Calculated properties

Crystal	Space group	Functional	Result
NiMn5(PO4)6	R3	r2SCAN+U	hole effective mass in the ab plane 20 m_0; hole effective mass along the c axis 4.4 m_0
C26H30N12O8	P-1	r2SCAN+rVV10	hole effective mass mh* at 5° from [100] 6.8 m_0; effective mass of holes at 10° to the c-axis 29 m_0
CsK2Na3Cl6	C2/m	r2SCAN+rVV10	hole effective mass along the c axis 0.93 m_0; b-axis hole mass mh,b 4.3 m_0; hole effective mass perpendicular to the bc plane 30 m_0
C16H15N3OS	P-1	r2SCAN+rVV10	effective mass of holes in a direction inclined at 25° to [10−1] 19 m_0; hole mass mh at 10° off the b-axis 38 m_0
Li3V5O8	C2/m	r2SCAN+U	b-axis hole mass mh,b 1.6 m_0; m* of holes at 11° from the normal to (001) 3.3 m_0; hole effective mass mh* at 11° from [100] 8.8 m_0
MgO	R-3m	r²SCAN	hole effective mass in the ab plane 6.5 m_0; hole effective mass along the c axis 1.1 m_0
BaMg(CO3)2	R-3m	r²SCAN	hole effective mass in the ab plane 1.4 m_0; hole effective mass along the c axis 8.0 m_0
TlBa2BiS5	Cmc2_1	r2SCAN+rVV10	m*h,a 0.68 m_0; hole effective mass along the c axis 0.88 m_0; b-axis hole mass mh,b 3.0 m_0
Rb2PaF7	C2/c	r²SCAN	effective mass of holes at 9° to the c-axis 11 m_0; hole effective mass at 9° from the normal to the bc plane 34 m_0
LiH6I	Immm	r2SCAN+rVV10	m*h,a 0.79 m_0; b-axis hole mass mh,b 5.4 m_0; hole effective mass along the c axis 37 m_0
SrNdAl3O7	Cmm2	r²SCAN	hole effective mass along the c axis 2.7 m_0; b-axis hole mass mh,b 6.7 m_0; m*h,a 45 m_0
Cu2Ga2TeSe3	C2	r²SCAN	m* of holes at 31° from the normal to (001) 0.42 m_0; b-axis hole mass mh,b 0.64 m_0; hole effective mass mh* at 31° from [100] 0.89 m_0